## non-crystalline In–Ga–Zn oxide with [In]:[Ga]:[Zn] = 2:1:2, O atom (bonded to 1 In and 3 Zn; 3.37 Å from the defect) at an O vacancy (charge +2; the missing O was bonded to 1 In and 2 Ga; nearest metals Ga at 2.6 Å, In at 2.7 Å, Ga at 2.8 Å, Zn at 3.3 Å and Ga at 3.3 Å)
r2SCAN results
remark: such values missed their lab check; a learned potential made the glass
quadrupole coupling C_Q of ¹⁷O: -3.77 MHz
field-gradient asymmetry η: 0.55

## InGaZnO4 in a low-density amorphous state at 5.53 g/cm³, O atom (bonded to 2 In, 1 Ga and 1 Zn at 1.90 to 2.33 Å), defect-free, melt-quenched sample 2
r2SCAN with semicore states results
remark: such values missed their lab check; a learned potential made the glass
quadrupole coupling C_Q of ¹⁷O: 2.78 MHz